DFT results

| formula | case | functional | remark | log10 uptake-rate ratio, Ru(0001) over AlN, at 150 °C (lower bound) | log10 uptake-rate ratio, Ru(0001) over AlN, at 250 °C (lower bound) | log10 uptake-rate ratio, Ru(0001) over AlN, at 350 °C (lower bound) | upper limit of the common logarithm of the uptake rate on Ru(0001) divided by that on AlN, 150 °C | upper limit of the common logarithm of the uptake rate on Ru(0001) divided by that on AlN, 250 °C | upper limit of the common logarithm of the uptake rate on Ru(0001) divided by that on AlN, 350 °C |
|---|---|---|---|---|---|---|---|---|---|
| unterminated Ru(0001) versus AlN(0001) bearing three NH₂ and one NH₃ per four top-layer Al atoms (one on each atom) | initial uptake of RuO4 with no inhibitor, under 10 Pa of precursor | transition-state theory on rev-vdW-DF2//r²SCAN+rVV10 (no better than guessing on published processes) | this method missed its lab check on sticking probabilities; first steps on ideal surfaces, not a film's selectivity; the limits are for a further step that takes 1 s or no time; this approach missed its lab check on selectivity; uptake on Ru(0001) may be too high | 23.4 | 19.5 | 16.9 | 30.2 | 27.7 | 26.0 |